DFT results

MnPd₅Sb in P4/mmm by r²SCAN+SOC → spin-only saturation magnetization μ₀M_s 0.46 T
fcc Co by r²SCAN+SOC → spin-only saturation magnetization μ₀M_s 1.99 T; vs measured: saturation magnetisation 1.759 T (γ)
NbNi₄Pd in F-43m by r²SCAN+SOC → spin-only saturation magnetization μ₀M_s 0.13 T
Co₁₆Ni₁₃ in I-43m by r²SCAN+SOC → spin-only saturation magnetization μ₀M_s 1.45 T